First-principles data

## YWN3 (R3c), holes
r2SCAN + SOC results
Seebeck coefficient (1e+18 cm⁻³ doping, 300 K): 676 μV K⁻¹
Seebeck coefficient (1e+19 cm⁻³ doping, 300 K): 479 μV K⁻¹
Seebeck coefficient (1e+20 cm⁻³ doping, 300 K): 286 μV K⁻¹
Seebeck coefficient (1e+21 cm⁻³ doping, 300 K): 125 μV K⁻¹

## WSeS (#187), holes
r2SCAN + SOC results
remark: The undoped crystal's own electrons and holes change the coefficient by 10 μV/K or more up to 10¹⁸ per cm³ at 600 K and up to 10¹⁹ at 900 K, and the second set's often at heavier doping and lower temperature too. Those values hang on the gap, and on giving electrons and holes the same relaxation time. r2SCAN usually makes a gap too narrow. HSE06 gives these bands a gap of 0.98 eV
Seebeck coefficient (1e+18 cm⁻³ doping, 300 K): 485 μV K⁻¹
Seebeck coefficient (1e+19 cm⁻³ doping, 300 K): 289 μV K⁻¹
Seebeck coefficient (1e+20 cm⁻³ doping, 300 K): 117 μV K⁻¹
Seebeck coefficient (1e+21 cm⁻³ doping, 300 K): 22 μV K⁻¹

## MoTeO6 (#148), holes
HSE06 + SOC results
Seebeck coefficient (1e+18 cm⁻³ doping, 300 K): 742 μV K⁻¹
Seebeck coefficient (1e+19 cm⁻³ doping, 300 K): 544 μV K⁻¹
Seebeck coefficient (1e+20 cm⁻³ doping, 300 K): 346 μV K⁻¹
Seebeck coefficient (1e+21 cm⁻³ doping, 300 K): 151 μV K⁻¹

## CsNiCl3-type CsCdBr3, electron transport
r2SCAN + SOC results
Seebeck coefficient (1e+18 cm⁻³ doping, 300 K): -360 μV K⁻¹
Seebeck coefficient (1e+19 cm⁻³ doping, 300 K): -175 μV K⁻¹
Seebeck coefficient (1e+20 cm⁻³ doping, 300 K): -48 μV K⁻¹
Seebeck coefficient (1e+21 cm⁻³ doping, 300 K): -34 μV K⁻¹